First-principles data

* Mn₄Co₄Si₃Ge (Pm): r2SCAN density 6.910 g/cm^3, average nearest-neighbor distance 2.351 Å, unit-cell parameter a 5.812 Å, cell parameter along the b axis 3.729 Å, c 6.789 Å, conventional unit cell angle β 90.27 degrees
* PtCo₂NiIrAl₅ (Cm): PBEsol density 9.298 g/cm^3, average nearest-neighbor distance 2.477 Å, unit-cell parameter a 17.05 Å, cell parameter along the b axis 4.142 Å, c 7.128 Å, conventional unit cell angle β 97.48 degrees